Simulation summary

With TM, we obtain for a substitutional Au impurity at the B site (AuB) (6-fold site) in B4Mg in Pnma (1 in 32) a substitution energy of 4.06 eV.
With MACE-MPA-0 (machine-learned potential), we obtain for a substitutional S impurity at the As site (SAs) in AlAs2B2P in Imm2 (1 in 18) a substitution energy of -0.44 eV.